Calculated properties

[HSE06] tI16-B₂CO: calculated smallest direct gap = 5.037 eV, hole mass (harmonic mean over directions) = 0.651 m_e
[OFR2] NbPd₂Au (R3̄m): calculated band gap = 0.0 eV
[vdW-DF] TiCo (Pm3̄m), uniaxial strain ∥ [111]: -3.6%, transverse dimensions constant: density of states within about 0.2 eV of the Fermi level = 1.182 states/eV per atom, mean Fermi velocity = 3.066 10⁵ m/s, spin polarisation near the Fermi level = 11.95 %, uniaxial stress, positive in tension = -10.26 GPa
[r²SCAN] Mg₇Ga (P6̄m2), at the lattice parameters of Mg₇Sn (remark: doubtful): density of states within about 0.2 eV of the Fermi level = 0.381 states/eV per atom
[r²SCAN] AgBaCoH₆ (F4̄3m): formation energy = -0.2 eV/atom
[PET-OMAD-S (machine-learned potential)] V3WCN2 (Imm2): volume = 10 Å³/atom
[PET-MAD-S 1.6 (machine-learned potential)] SrTiH₄ (R3̄m), external pressure of 8 GPa (remark: without LO-TO splitting): highest zone-center phonon = 1535 cm-1
[GGA-PBEsol] BaAg2GeSe3S (Cm), +1.5% biaxial strain in the (010) plane: volume = 26 Å³/atom